Simulation summary

- monoclinic RhCoTe4 in P2/m, monoclinic: r2SCAN+rVV10 net moment 0.00 μB/atom
- monoclinic NiZnMg2O4 in P2/m, monoclinic: r2SCAN+U net moment 0.00 μB/atom